Computed values

Q: What does LAK with a full core hole on r2SCAN geometries give for an O atom (neighbours In at 2.11 Å (which has 5 O), In at 2.30 Å (6 O), In at 2.31 Å (6 O), Zn at 2.45 Å (5 O)) in a-InZnO (In:Zn = 1:1) (non-defective cell, melt-quench realization 2, spectrum broadened by 1 eV, photon energies calibrated using the experimental ZnO peak) (remark: not checked against measurements; a learned potential made the glass)?
A: The σ_peak (O K-edge absorption, 1st of 2 peaks) is 0.98 Mb and the absolute height of the 2nd of 2 peaks in the oxygen K-edge absorption spectrum is 0.89 Mb.

Task: estimate the r2SCAN+rVV10 result for the etch step CH3Cl(g) → CH3 (on 1 N) + Cl (on 1 Si) (CH3Cl breaking its C-Cl bond) on clean β-Si₃N₄(0001) (1.50 nm² slab cell) (remark: the surface is metastable, as it has a lower form).
Answer: net Bader charge on the reacting Si atom at the saddle point 3.14 e, net Bader charge on the reacting N atom at the saddle point -2.30 e, net Bader charge on the reacting C atom at the saddle point 0.06 e and net Bader charge on the reacting Cl atom at the saddle point -0.58 e